First-principles data

1. Fm-3m NiSi2(110) on Pnma CaZrO3(010): r2SCAN+rVV10 (remark: this method failed a lab check: work of separation) ideal work of separation (W_sep) 1.20 J m⁻²
2. MoSi2(001)/Si(110) interface with N substituted for Si, incorporated dose: 1.59x10^14 at/cm2: r²SCAN (remark: another sort of site lies lower; the contact is strongly strained; a lone dopant may differ; an idealized interface; this method failed its lab check) E(interstitial in Si interior) − E(main interface site) 1.59 eV, energy change on moving the impurity from the main interface site to a substitutional site in the silicon interior 1.83 eV, relative energy when substituting for Si in the 5th Si atomic layer (main interface site = 0) 1.78 eV, energy at the substitutional site in the second Si atomic layer relative to the main interface site 0.00 eV, substitutional impurity energy in the first atomic plane of silicon, referenced to the principal interfacial site 0.22 eV, ΔE (main interface site → interfacial interstitial site) -0.65 eV
3. Zr5Si3 deposited on Si(110), with interfacial F: r2SCAN with HSE06 band edges (remark: this method failed its lab check) electron barrier height 0.58 eV, hole barrier height 0.54 eV
4. Sc3Si5(11-20)/Si(001) interface with Sb substituted for Si, incorporated dose: 1.12x10^14 at/cm2: HSE (remark: an idealized interface; the same calculation in r2SCAN failed its lab check) energy change on moving the impurity from the main interface site to a substitutional site in the silicon interior 1.56 eV, E(Si site, 3rd atomic layer of Si) − E(main interface site) 1.15 eV, substitutional impurity energy in the first atomic plane of silicon, referenced to the principal interfacial site 0.00 eV, E_rel (Si site, Sc3Si5 interior, main interface site = 0) 0.46 eV
5. PtGa2 deposited on GaN(000-1): r2SCAN with HSE06 band edges (remark: this method failed its lab check) electron barrier height 1.42 eV, hole barrier height 1.73 eV
6. BaCO3(001) (Pnma) on top of GaTe(20-1) (C2/m): r2SCAN+rVV10 with HSE06 band edges valence-band edge of the film above that of the substrate -0.66 eV, conduction-band edge of the film above that of the substrate 3.95 eV
7. Nb4N5 deposited on GaAs(110): r2SCAN with HSE06 band edges (remark: this method failed its lab check) electron barrier height 0.72 eV, hole barrier height 0.50 eV
8. Pd(111) (Fm-3m) on an Y4C5(010) (Pbam) substrate: r2SCAN+rVV10 ideal work of separation (W_sep) 3.57 J m⁻², closest atomic contact across the interface 2.00 Å, ΔΦ (film relative to the substrate) 2.25 eV
9. Pnma CaMnO3(001) on P3121 Te(10-10): r2SCAN+rVV10 with HSE06 band edges valence-band edge of the film above that of the substrate -2.19 eV, conduction-band edge of the film above that of the substrate -0.70 eV
10. crystalline NbTi on amorphous ZrO2: r²SCAN (remark: a learned potential made the glass) workfunction of the detached gate metal 4.185 eV, work per unit area to separate the interface without relaxation 4.185 J m⁻²
11. PtSb deposited on AlGaN2(000-1): r²SCAN interface energy per unit area 2.04 J m⁻²
12. interfacial C occupying the N site at the Pd(001)/GaN(0001) contact, incorporated dose: 1.42x10^14 at/cm2: HSE (remark: the reference site may not be converged; a lone dopant may differ; an idealized interface; the same calculation in r2SCAN failed its lab check on Si and Ge) impurity segregation energy (interface minus bulk GaN) -1.37 eV
13. C2/c Bi2Ti4O11(100) on F-43m AlP(100): r2SCAN+rVV10 with HSE06 band edges valence-band edge of the film above that of the substrate -1.75 eV, conduction-band edge of the film above that of the substrate -0.46 eV
14. film of Nb4AlC3(0001) (P63/mmc) on Al2O3(0001) (R-3c): r2SCAN+rVV10 with HSE06 band edges (remark: this method failed a lab check: a barrier's change between two metals on one substrate) electron barrier height 4.08 eV, hole barrier height 4.11 eV
15. MgTe2(100) (Pa-3) on a GaN(10-10) (P63mc) substrate: r2SCAN+rVV10 ideal work of separation (W_sep) 1.35 J m⁻², closest atomic contact across the interface 2.07 Å, interface dipole barrier 0.59 eV
16. a-SiO2/largely crystalline HfO2 with a mixed TiO_x–NbO_x layer (75% Ti, 25% Nb): r2SCAN with HSE06's opening (remark: a learned potential made the glass) calculated slab E_g 4.233 eV
17. Fm-3m Ba2MgWO6(100) on P4/nmm CaHBr(001): r2SCAN+rVV10 with HSE06 band edges valence-band edge of the film above that of the substrate 0.96 eV, conduction-band edge of the film above that of the substrate 0.10 eV
18. HfRh3 on 6H-SiC(000-1): r²SCAN interface energy per unit area 0.96 J m⁻²
19. film of Ir2Si(010) (Pnma) on MoS2(0001) (P63/mmc): r2SCAN+rVV10 with HSE06 band edges (remark: this method failed a lab check: a barrier's change between two metals on one substrate) electron barrier height 0.63 eV, hole barrier height 0.82 eV
20. P4/mmm TiAlN2(001) [rock salt (100)] on C2/c Y2SiO5(10-1): r2SCAN+rVV10 closest atomic contact across the interface 1.94 Å, interface dipole barrier -0.89 eV
21. crystalline TiWC2 gate on a-HfO2, with 7 interfacial O atoms per nm²: r²SCAN (remark: a learned potential made the glass) workfunction of the detached gate metal 5.401 eV
22. Ni3Si deposited on Si(110), with interfacial In: r²SCAN interface energy per unit area 0.65 J m⁻²
23. K(110) on Sr-ended SrHfO3(010) (orthorhombic perovskite structure): r2SCAN+rVV10 with HSE06 band edges electron barrier height 1.76 eV
24. AlSb/AlSb0.8125As0.1875 heterojunction (substrate: GaSb(001)): HSE06 with spin–orbit coupling conduction-band edge of the second layer above that of the first layer -0.113 eV, valence-band edge of the first layer above that of the second layer 0.098 eV, calculated band gap of the first layer 1.456 eV, calculated band gap of the second layer 1.441 eV